First-principles data

Within PBE0, Ba3Ga4O9 in P-1 (remark: without LO-TO splitting) is found to have a highest Γ-point phonon frequency of 761 cm⁻¹.
Within r2SCAN0, SrTaF7 (strontium tantalum fluoride) in P21/m, monoclinic (remark: without LO-TO splitting) is found to have a highest Γ-point phonon frequency of 683 cm⁻¹.
Within r2SCAN+rVV10, AgCuZnSiTe4 in I-4, tetragonal (remark: without LO-TO splitting) is found to have a highest Γ-point phonon frequency of 345 cm⁻¹.
Within HSEsol, Al2GeTe in P-4m2, tetragonal (remark: without LO-TO splitting) is found to have a highest Γ-point phonon frequency of 385 cm⁻¹.
In2SnO5 (indium tin oxide) in Cmcm, orthorhombic was studied in r2SCANh (remark: without LO-TO splitting), where its highest Γ-point phonon frequency equals 775 cm⁻¹.
Within r2SCAN, MgZnO2 (magnesium zinc oxide) in P3m1, trigonal (remark: without LO-TO splitting) is found to have a highest Γ-point phonon frequency of 541 cm⁻¹.
Within HSE06, Sb2O(SO4)2 in P41212, tetragonal (remark: without LO-TO splitting) is found to have a highest Γ-point phonon frequency of 1245 cm⁻¹.
CaFeOSe in Pnma was studied in r2SCAN (remark: without LO-TO splitting), where its highest Γ-point phonon frequency equals 587 cm⁻¹.